pristine GaAs (110) facet, W atom (bonded to 6 F, and to As of the surface) of intact adsorbed WF6, surface coverage 0.74 nm⁻² by PBEsol ΔSCF on r2SCAN+rVV10 geometries (remark: not checked against measurements; less sure, as electrons probably drifted into a level that the hole pulls down; less sure for a transition metal in a compound) → XPS chemical shift of W 4f7/2 vs. W bonded to 6 F in WF₆(g) -4.60 eV